First-principles data

Calculations on WOBr3 on W(110) with detailed balance with unit sticking on r2SCAN+rVV10//rev-vdW-DF2 (remark: the same calculation in rev-vdW-DF2 missed its lab check on binding energies; a bond is so stretched that an adsorbate may be little more than its pieces; some starts fell apart, so it may be short-lived) yield a log10 of the desorption rate constant in s⁻¹ at 200 °C of -41.4, a log10 of the desorption rate constant in s⁻¹ at 300 °C of -30.9 and a log10 of the desorption rate constant in s⁻¹ at 400 °C of -23.5. With detailed balance with unit sticking on rev-vdW-DF2, we obtain for AlHCl2 adsorbate on RuAl(100), Al-terminated (remark: this method missed its lab check on binding energies) a log10 of the desorption rate constant in s⁻¹ at 200 °C of -8.5, a log10 of the desorption rate constant in s⁻¹ at 300 °C of -4.0 and a log10 of the desorption rate constant in s⁻¹ at 400 °C of -0.9. With detailed balance with unit sticking on rev-vdW-DF2, we obtain for SiCl2F2 adsorbed at the Ru/Si-terminated (110) face of CsCl-type RuSi (remark: this method missed its lab check on binding energies) a log10 of the desorption rate constant in s⁻¹ at 200 °C of 13.1, a log10 of the desorption rate constant in s⁻¹ at 300 °C of 13.5 and a log10 of the desorption rate constant in s⁻¹ at 400 °C of 13.7. With detailed balance with unit sticking on r2SCAN+rVV10//rev-vdW-DF2, we obtain for surface-bound SiBr3N(CH3)2 on silicon-terminated C54-TiSi2(111) (remark: the same calculation in rev-vdW-DF2 missed its lab check on binding energies) a log10 of the desorption rate constant in s⁻¹ at 200 °C of 11.1, a log10 of the desorption rate constant in s⁻¹ at 300 °C of 12.3 and a log10 of the desorption rate constant in s⁻¹ at 400 °C of 13.1. With detailed balance with unit sticking on RPBE//rev-vdW-DF2, we obtain for CHCCHCO adsorbate on CoSi2(111), Si-terminated (remark: the same calculation in rev-vdW-DF2 missed its lab check on binding energies) a log10 of the desorption rate constant in s⁻¹ at 200 °C of 1.1, a log10 of the desorption rate constant in s⁻¹ at 300 °C of 4.5 and a log10 of the desorption rate constant in s⁻¹ at 400 °C of 6.9. Calculations on CH3OH on Ni-terminated δ-Ni2Si(100), indexed with b < a < c with detailed balance with unit sticking on r2SCAN+rVV10//rev-vdW-DF2 (remark: the same calculation in rev-vdW-DF2 missed its lab check on binding energies) yield a log10 of the desorption rate constant in s⁻¹ at 200 °C of 6.2, a log10 of the desorption rate constant in s⁻¹ at 300 °C of 7.8 and a log10 of the desorption rate constant in s⁻¹ at 400 °C of 9.0. With detailed balance with unit sticking on r2SCAN+rVV10//rev-vdW-DF2, we obtain for HCHO on Ru(10-11) (remark: the same calculation in rev-vdW-DF2 missed its lab check on binding energies) a log10 of the desorption rate constant in s⁻¹ at 200 °C of -6.1, a log10 of the desorption rate constant in s⁻¹ at 300 °C of -2.0 and a log10 of the desorption rate constant in s⁻¹ at 400 °C of 0.9. Calculations on CH2CHOH on Mo(110) with detailed balance with unit sticking on rev-vdW-DF2 (remark: this method missed its lab check on binding energies) yield a log10 of the desorption rate constant in s⁻¹ at 200 °C of -1.7, a log10 of the desorption rate constant in s⁻¹ at 300 °C of 1.7 and a log10 of the desorption rate constant in s⁻¹ at 400 °C of 4.1. With detailed balance with unit sticking on optB88-vdW//rev-vdW-DF2, we obtain for CH3NNH adsorbed on Pt(111) (remark: the same calculation in rev-vdW-DF2 missed its lab check on binding energies) a log10 of the desorption rate constant in s⁻¹ at 200 °C of 1.1, a log10 of the desorption rate constant in s⁻¹ at 300 °C of 3.9 and a log10 of the desorption rate constant in s⁻¹ at 400 °C of 5.8. Calculations on adsorbed IrCl(CO)3 on Al/Ir-terminated IrAl(110) with detailed balance with unit sticking on RPBE//rev-vdW-DF2 (remark: the same calculation in rev-vdW-DF2 missed its lab check on binding energies; some starts fell apart, so it may be short-lived) yield a log10 of the desorption rate constant in s⁻¹ at 200 °C of 4.9, a log10 of the desorption rate constant in s⁻¹ at 300 °C of 7.4 and a log10 of the desorption rate constant in s⁻¹ at 400 °C of 9.0. Calculations on MoI3 on Si-terminated hexagonal MoSi2(10-11) with detailed balance with unit sticking on rev-vdW-DF2 (remark: this method missed its lab check on binding energies; the surface itself rearranges; some starts fell apart, so it may be short-lived) yield a log10 of the desorption rate constant in s⁻¹ at 200 °C of -27.7, a log10 of the desorption rate constant in s⁻¹ at 300 °C of -19.6 and a log10 of the desorption rate constant in s⁻¹ at 400 °C of -14.0. Calculations on WOI3* on Si-terminated t-WSi2(112) with detailed balance with unit sticking on optB88-vdW//rev-vdW-DF2 (remark: the same calculation in rev-vdW-DF2 missed its lab check on binding energies; the surface itself rearranges; some starts fell apart, so it may be short-lived) yield a log10 of the desorption rate constant in s⁻¹ at 200 °C of -18.7, a log10 of the desorption rate constant in s⁻¹ at 300 °C of -12.1 and a log10 of the desorption rate constant in s⁻¹ at 400 °C of -7.4. With detailed balance with unit sticking on optB88-vdW//rev-vdW-DF2, we obtain for N(CH3)3 on Co(0001) (remark: the same calculation in rev-vdW-DF2 missed its lab check on binding energies) a log10 of the desorption rate constant in s⁻¹ at 200 °C of 6.0, a log10 of the desorption rate constant in s⁻¹ at 300 °C of 7.8 and a log10 of the desorption rate constant in s⁻¹ at 400 °C of 9.1. With detailed balance with unit sticking on optB88-vdW//rev-vdW-DF2, we obtain for adsorbed AlFI2 on Al/Rh-terminated RhAl(110) (remark: the same calculation in rev-vdW-DF2 missed its lab check on binding energies; a bond is so stretched that an adsorbate may be little more than its pieces; some starts fell apart, so it may be short-lived) a log10 of the desorption rate constant in s⁻¹ at 200 °C of -14.2, a log10 of the desorption rate constant in s⁻¹ at 300 °C of -8.8 and a log10 of the desorption rate constant in s⁻¹ at 400 °C of -5.1. Calculations on IrCp(CO)2 adsorbed on Ir(111) with detailed balance with unit sticking on rev-vdW-DF2 (remark: this method missed its lab check on binding energies) yield a log10 of the desorption rate constant in s⁻¹ at 200 °C of -18.5, a log10 of the desorption rate constant in s⁻¹ at 300 °C of -11.9 and a log10 of the desorption rate constant in s⁻¹ at 400 °C of -7.3. Calculations on Rh(C2H4)2Cp adsorbed on Rh(211) with detailed balance with unit sticking on r2SCAN+rVV10//rev-vdW-DF2 (remark: the same calculation in rev-vdW-DF2 missed its lab check on binding energies; some starts fell apart, so it may be short-lived; the slab's lower magnetic state isn't used) yield a log10 of the desorption rate constant in s⁻¹ at 200 °C of -18.5, a log10 of the desorption rate constant in s⁻¹ at 300 °C of -12.0 and a log10 of the desorption rate constant in s⁻¹ at 400 °C of -7.4. Calculations on EtCpH adsorbed on Si-terminated NiSi2(111) (EtCpH: 1-ethylcyclopentadiene) with detailed balance with unit sticking on r2SCAN+rVV10//rev-vdW-DF2 (remark: the same calculation in rev-vdW-DF2 missed its lab check on binding energies) yield a log10 of the desorption rate constant in s⁻¹ at 200 °C of 2.2, a log10 of the desorption rate constant in s⁻¹ at 300 °C of 5.1 and a log10 of the desorption rate constant in s⁻¹ at 400 °C of 7.0. With detailed balance with unit sticking on RPBE//rev-vdW-DF2, we obtain for adsorbed CH3NHCHCH2 on Co/Si-terminated CoSi(100) (remark: the same calculation in rev-vdW-DF2 missed its lab check on binding energies) a log10 of the desorption rate constant in s⁻¹ at 200 °C of 11.9, a log10 of the desorption rate constant in s⁻¹ at 300 °C of 13.0 and a log10 of the desorption rate constant in s⁻¹ at 400 °C of 13.8. With detailed balance with unit sticking on optB88-vdW//rev-vdW-DF2, we obtain for adsorbed SiH2Cl2 on Ni/Si-terminated NiSi(111) (remark: the same calculation in rev-vdW-DF2 missed its lab check on binding energies) a log10 of the desorption rate constant in s⁻¹ at 200 °C of 11.0, a log10 of the desorption rate constant in s⁻¹ at 300 °C of 11.7 and a log10 of the desorption rate constant in s⁻¹ at 400 °C of 12.2. Calculations on Al(C2H5)I2 adsorbate on Al3Ta(110), Al-terminated with detailed balance with unit sticking on RPBE//rev-vdW-DF2 (remark: the same calculation in rev-vdW-DF2 missed its lab check on binding energies) yield a log10 of the desorption rate constant in s⁻¹ at 200 °C of 7.1, a log10 of the desorption rate constant in s⁻¹ at 300 °C of 9.0 and a log10 of the desorption rate constant in s⁻¹ at 400 °C of 10.3. Calculations on CH3CH2CH3 adsorbed on Si-terminated Mo3Si(110) with detailed balance with unit sticking on r2SCAN+rVV10//rev-vdW-DF2 (remark: the same calculation in rev-vdW-DF2 missed its lab check on binding energies) yield a log10 of the desorption rate constant in s⁻¹ at 200 °C of 11.4, a log10 of the desorption rate constant in s⁻¹ at 300 °C of 12.0 and a log10 of the desorption rate constant in s⁻¹ at 400 °C of 12.4. Calculations on AlFI2 adsorbed on Al/Co-terminated CoAl(110) with detailed balance with unit sticking on rev-vdW-DF2 (remark: this method missed its lab check on binding energies; an adsorbate has partly split; some starts fell apart, so it may be short-lived) yield a log10 of the desorption rate constant in s⁻¹ at 200 °C of -19.1, a log10 of the desorption rate constant in s⁻¹ at 300 °C of -12.8 and a log10 of the desorption rate constant in s⁻¹ at 400 °C of -8.4. Calculations on Hacac adsorbed on Sc/Si-terminated ScSi(010) (axes c < a < b) (Hacac: acetylacetone (enol)) with detailed balance with unit sticking on RPBE//rev-vdW-DF2 (remark: the same calculation in rev-vdW-DF2 missed its lab check on binding energies; the program warned about an electronic state) yield a log10 of the desorption rate constant in s⁻¹ at 200 °C of 5.2, a log10 of the desorption rate constant in s⁻¹ at 300 °C of 7.5 and a log10 of the desorption rate constant in s⁻¹ at 400 °C of 9.2. Calculations on adsorbed Al(CH2CHCH2)Cl2 on Al/Ni-terminated NiAl(110) with detailed balance with unit sticking on optB88-vdW//rev-vdW-DF2 (remark: the same calculation in rev-vdW-DF2 missed its lab check on binding energies) yield a log10 of the desorption rate constant in s⁻¹ at 200 °C of -1.5, a log10 of the desorption rate constant in s⁻¹ at 300 °C of 1.9 and a log10 of the desorption rate constant in s⁻¹ at 400 °C of 4.3. With detailed balance with unit sticking on RPBE//rev-vdW-DF2, we obtain for adsorbed PtF5 on the Si-terminated (011) facet of PtSi (axes chosen so that b < a < c) (remark: the same calculation in rev-vdW-DF2 missed its lab check on binding energies; some starts fell apart, so it may be short-lived) a log10 of the desorption rate constant in s⁻¹ at 200 °C of -38.0, a log10 of the desorption rate constant in s⁻¹ at 300 °C of -28.4 and a log10 of the desorption rate constant in s⁻¹ at 400 °C of -21.7. Calculations on AlBr3* on γ-TiAl(110) with Al termination with detailed balance with unit sticking on r2SCAN+rVV10//rev-vdW-DF2 (remark: the same calculation in rev-vdW-DF2 missed its lab check on binding energies; the slab's lower magnetic state isn't used) yield a log10 of the desorption rate constant in s⁻¹ at 200 °C of -6.2, a log10 of the desorption rate constant in s⁻¹ at 300 °C of -2.3 and a log10 of the desorption rate constant in s⁻¹ at 400 °C of 0.5. With detailed balance with unit sticking on rev-vdW-DF2, we obtain for C2H4(ads) on Al-terminated CuAl2(001), θ phase (remark: this method missed its lab check on binding energies) a log10 of the desorption rate constant in s⁻¹ at 200 °C of 4.5, a log10 of the desorption rate constant in s⁻¹ at 300 °C of 6.6 and a log10 of the desorption rate constant in s⁻¹ at 400 °C of 8.1. Calculations on adsorbed NH3 on Al/Sc-terminated Al3Sc(111) with detailed balance with unit sticking on rev-vdW-DF2 (remark: this method missed its lab check on binding energies) yield a log10 of the desorption rate constant in s⁻¹ at 200 °C of 5.0, a log10 of the desorption rate constant in s⁻¹ at 300 °C of 6.7 and a log10 of the desorption rate constant in s⁻¹ at 400 °C of 7.9. Calculations on SiHBr3 adsorbate on TaSi2(10-12), Si-terminated with detailed balance with unit sticking on r2SCAN+rVV10//rev-vdW-DF2 (remark: the same calculation in rev-vdW-DF2 missed its lab check on binding energies) yield a log10 of the desorption rate constant in s⁻¹ at 200 °C of 12.0, a log10 of the desorption rate constant in s⁻¹ at 300 °C of 12.8 and a log10 of the desorption rate constant in s⁻¹ at 400 °C of 13.3. With detailed balance with unit sticking on r2SCAN+rVV10//rev-vdW-DF2, we obtain for N2 adsorbed on Cu(111) (remark: the same calculation in rev-vdW-DF2 missed its lab check on binding energies) a log10 of the desorption rate constant in s⁻¹ at 200 °C of 12.2, a log10 of the desorption rate constant in s⁻¹ at 300 °C of 12.2 and a log10 of the desorption rate constant in s⁻¹ at 400 °C of 12.2.